r2SCAN+SOC run on ScH3 (space group Fm-3m) (remark: The undoped crystal's own electrons and holes change the coefficient by 10 μV/K or more up to 10²¹ per cm³ at 300 K, up to 10²¹ at 600 K and up to 10²¹ at 900 K, and the second set's often at heavier doping and lower temperature too. Those values, of which some even have their sign reversed, hang on the overlap, and on giving electrons and holes the same relaxation time. r2SCAN can close a real gap. HSE06 gives these bands no gap) finished: undoped Seebeck coefficient with scattering by density of states (300 K) = 69 μV/K, undoped Seebeck coefficient with scattering by density of states (600 K) = 127 μV/K, undoped Seebeck coefficient with scattering by density of states (900 K) = 128 μV/K
DFT (r2SCAN) run on Ag2MnInS4 (space group I-4), calculated at 300 K finished: median free path (heat carriers) = 60 nm, median speed (heat carriers) = 1.7 km/s, median lifetime (heat carriers) = 28 ps